Computed values

When an O atom (bonded to 4 In; 2.95 Å from the defect) at an O vacancy holding one H (charge +1; as H on metal; the missing O was bonded to 3 In and 1 Zn; nearest metals In at 2.1 Å, In at 2.2 Å, In at 2.6 Å, Zn at 3.3 Å and In at 3.4 Å) in In-Zn-O in the amorphous phase (In:Zn at. ratio 5:1) is calculated with HSE06 on r2SCAN geometries (remark: such values missed their lab check; a learned potential made the glass; the sign means little, as η is near 1), the nuclear quadrupole coupling constant C_Q of ¹⁷O is 1.24 MHz.
When an O atom (bonded to 1 In, 1 Ga and 2 Zn at 1.85 to 2.17 Å) (the higher in coupling of 2 such) in a-In–Ga–Zn–O with cation ratio In:Ga:Zn = 5:1:3 (quenched, defect-free, sample ID 5) is calculated with LAK on r2SCAN geometries (remark: such values missed their lab check; a learned potential made the glass), the nuclear quadrupole coupling constant C_Q of ¹⁷O is -2.02 MHz.
We ran PBE0-D3(BJ)/SMD//B3LYP-D4 with no outer waters on the aqueous conversion of [Ag(C2HO4)(H2O)2] (distorted T-shaped, singlet, ligand bound by 1 carboxyl O, protonated at carboxyl O) to [Ag(C2HO4)(H2O)] (T-shaped, singlet, ligand bound by 2 carboxyl O, protonated at carboxyl O) (balanced by liquid water; ligand, in any protonation state: oxalate) (remark: not checked against measurements) and found that its standard Gibbs energy difference (products − reactants) at 25 °C is -3.2 kJ/mol.
When vacancy-assisted Ni migration in B2Nb (P6/mmm) (replacing niobium, with a niobium-site vacancy as its partner) is calculated with optB86b-vdW on r2SCAN geometries (remark: the same calculation in r2SCAN missed its lab check), the activation energy of diffusion at a fixed vacancy concentration is 4.67 eV.
We ran HSE06 on r2SCAN geometries on an O atom (bonded to 3 Ga; 2.80 Å from the defect) at an O vacancy (charge 0; the missing O was bonded to 2 Ga and 1 Zn; nearest metals Ga at 1.2 Å, Ga at 1.6 Å, Zn at 2.5 Å, Ga at 3.1 Å and Ga at 3.3 Å) in Ga-Zn-O in the amorphous phase (Ga:Zn at. ratio 5:1) (remark: such values missed their lab check; a learned potential made the glass) and found that its nuclear quadrupole coupling constant C_Q of ¹⁷O is 6.44 MHz.
When SiH3SiH2 on Ru(10-15) with 5.9 preadsorbed Si atoms per nm² (surface cell area 1.35 nm²) is calculated with RPBE//rev-vdW-DF2 (remark: the same calculation in rev-vdW-DF2 missed its lab check on clean surfaces; an adsorbate has partly split), the formation energy relative to SiH4(g) and H2(g) is -2.56 eV.
When an O vacancy near the interface of Hf0.5Zr0.5O2 on SiO2 on Si(001) (lower Si(001)/a-SiO2 interface (interface 4), 2.2 Å into the a-SiO2, site bonded to 2 Si) is calculated with r²SCAN (remark: one site in one model; one charge is only metastable; a nearby site is lower; a lower state of another sort isn't counted; the same calculation in HSE06 missed its lab check), the thermodynamic transition level ε(+2/+1) relative to the Si valence band maximum is -1.01 eV.
When a Ge dangling bond (backed by two O and one Ge) with added F (charge 0; 1.7 Å into the amorphous GeO2 from the interface; nearest its centre are F at 0.9 Å, Ge at 0.9 Å and O at 2.1 Å) in a stack of GeO2 on Ge(001) (model 2) is calculated with PBEsol on HSE06 geometries (remark: atoms' shifts narrowly missed their lab check; one small model of the interface), the initial-state Ge 2p XPS shift produced by the defect at a single atomic site 0.9 Å from its center is 0.16 eV, the defect-induced O 1s XPS binding energy shift in the initial-state approximation for the one atom of the lower-valued of 2 types located 2.1 Å from the center of the defect is 0.06 eV, the defect-induced ΔEB(O 1s) (initial state, one atom 2.1 Å from the defect center, higher of 2 distinct values there) is 0.13 eV, the initial-state Ge 2p XPS shift produced by the defect at a single atomic site 2.9 Å from its center is 0.15 eV, the initial-state O 1s XPS shift produced by the defect at a single atomic site 3.0 Å from its center is -0.11 eV and the initial-state Ge 2p XPS shift produced by the defect at a single atomic site 3.1 Å from its center is -0.01 eV.
We ran GGA-PBEsol on the solute element Cu at the (111)-oriented free surface of Co (Fm-3m) (surface: vicinal (332) (unreconstructed), step: B (close-packed, triangular microfacet), terrace width: 11.3 Å, line density: 1 Cu/7.3 Å of step, site: substitutional Cu_Co (top layer, mid-terrace)) (remark: converged only to about 0.04 eV) and found that its work function minus that of the bare surface is 0.00 eV.
We ran RPBE//rev-vdW-DF2 on cyclo[C(CH2)CHCHCHCH] on the Al-terminated (110) surface of D0₂₃ ZrAl3 (remark: the same calculation in rev-vdW-DF2 missed its lab check) and found that its E_ads (negative if bound) is -0.99 eV and its formation energy relative to CH4(g) and H2(g) is 7.44 eV.
We ran LDA on SnS-type GeSe monolayer, uncharged 180° domain wall (at +4% strain along the armchair axis with the other axis held, started on a row with an upper metal, two walls per 10 cells) (remark: not checked against measurements; the wall may be at a saddle, and functionals differ widely) and found that its domain wall energy (negative if stripe domains are favored) is 61.58 meV/Å, its wall width from the steepest gradient between rows is 7.4 angstrom and its max. polar off-centering between DWs divided by the monodomain value is 0.97.
We ran GGA-PBEsol on Zn diffusion along the symmetrical [1-10] tilt boundary (Σ = 3, (112) boundary plane) in face-centred cubic Rh (remark: the same calculation in r2SCAN missed its lab check; may depend on the cell's width) and found that its activation energy in the easiest direction minus the bulk value is -1.17 eV and its Ea,gb(min) − Ea,bulk + ΔE_seg is -1.30 eV.
When Sc-W co-doped m-Hf0.5Zr0.5O2 (P21/c), 12.5 cat% Sc and 6.25 cat% W (no applied stress, one SQS realization with cell contents Hf13Zr13Sc4W2O64) is calculated with r2SCAN+rVV10, the Sc effective coordination number is 6.6, the average bond length of Sc is 2.149 angstrom, the Hf effective coordination number is 6.7, the average bond length of Hf is 2.124 angstrom, the Zr effective coordination number is 6.6 and the average bond length of Zr is 2.134 angstrom.
When a surface Ge atom (bonded to 3 Ge, and to Cl of the adsorbate; 1.7 Å below the adsorbate-free surface's top heavy atom) beside reacted HfCl4 (split into Cl3HHfO (with OH from the slab, on O) and Cl (on Ge)) on Ge(100)-(2×1), with one OH and one H on each dimer, and every OH on the same side of the row (coverage 0.78 per nm²) is calculated with r2SCAN+rVV10 (remark: other products may be lower), the lower end of the Ge–Ge bond-length range is 2.44 angstrom, the largest bonded Ge–Ge distance is 2.50 angstrom and the interatomic distance of the Ge-Cl bond (substrate to adsorbate) is 2.21 angstrom.
When a Ta_{i} center in corundum (Al2O3) (charge 0, spin 1/2, about C1 symmetry, nucleus: O with 4 Al at 1.85 to 2.09 Å, 3.16 Å from the atom with the most spin) is calculated with r2SCAN on HSE06 geometries (remark: in a test radical the isotropic part was over 25% off the all-electron value), the ¹⁷O Fermi contact term is -25.8 MHz and the ¹⁷O anisotropic hfi parameter (A∥ − a)/2 is -2.52 MHz.
When the reaction Ir(C2H4)2(acac)* → Ir(CH3C(O)CC(CH3)O)(C2H4)2* + H* on Ir(211) precovered with 1.6 acac per nm² (1.82 nm² cell, acac: acetylacetonate) is calculated with rev-vdW-DF2 (remark: the layer has a lower arrangement that the search missed; the layer rearranges into a higher form than its reference, and a lower one may exist; the search may have missed a lower arrangement of the layer), the length of the breaking C-H bond in the transition state is 1.53 angstrom, the magnitude of the imaginary frequency at the transition state in the rigid-slab approximation is 808 1/cm, the net Bader charge on the adsorbate in the activated complex is -0.12 e and the zero-point energy contribution to the forward activation barrier is -0.17 eV.